Simulation summary

PdRuHf2 (#225) was studied in r2SCAN, where its Bader volume averaged over Hf sites equals 13.6 Å3, its Bader volume averaged over Ru sites equals 22.7 Å3 and its Bader volume averaged over Pd sites equals 20.1 Å3. Y2Sc4Si3O2 (I4/mmm) was studied in r2SCAN, where its Bader volume averaged over Y sites equals 16.8 Å3, its Bader volume averaged over Sc sites equals 10.9 Å3, its Bader volume averaged over Si sites equals 33.9 Å3 and its Bader volume averaged over O sites equals 12.9 Å3.